First-principles data

* B1 indium mononitride, (110)-plane biaxial strain: -2.4%, cell clamped out of plane: HSE06 min. optical phonon freq. at Γ (imag. as negative) 312.5 cm⁻¹